With r2SCAN, we obtain for trigonal zinc titanium nitride (P3m1) a volumetric mass density of 5.54 g/cm3, a decomposition energy ΔE_d (compound minus competing phases) of 44 meV atom⁻¹ and an E_coh of 4.95 eV per atom.